DFT results

| Crystal | Symmetry | Case | Functional | Configurational energy relative to the ordered C2/m structure containing 46% unlike pairs [meV/atom] |
|---|---|---|---|---|
| monoclinic ordered Sc0.75In0.25N | C2/m | C2/m order with 42% unlike pairs | PET-MAD-S 1.6+D3(BJ) (machine-learned potential) | -6.120 |